Formula  Symmetry  Theory  Lowest optical-branch frequency at the BZ center (negative for an imaginary mode) [cm^-1]
SSe2Sn3  P-3m1  vdW-DF-C09  45.59
ordered Cd0.25Hg0.75Se  P-43m  DFT (r2SCAN)  12.36